According to r2SCAN+rVV10, Sc2ZrAs2Se2 (space group C2/m) has a density ρ of 5.06 g/cm^3, a signed distance to the hull of all other phases (positive above) of 74 meV atom⁻¹, a cohesive energy of 5.28 eV per atom and a DOS at EF of 0.08 per eV per atom.
At the r2SCAN level, LaCd3As3 (space group P63/mmc) shows a density ρ of 6.27 g/cm^3, a signed distance to the hull of all other phases (positive above) of -15 meV atom⁻¹ and a cohesive energy of 2.94 eV per atom.
At the r2SCAN level, MnZrSb (space group F-43m) shows a density ρ of 7.04 g/cm^3, a signed distance to the hull of all other phases (positive above) of 243 meV atom⁻¹, a cohesive energy of 4.12 eV per atom and a DOS at EF of 0.72 per eV per atom.
At the r2SCAN+U level, Sr2NiReO6 (space group I4/m) shows a density ρ of 7.03 g/cm^3, a signed distance to the hull of all other phases (positive above) of 8 meV atom⁻¹ and a DOS at EF of 0.39 per eV per atom.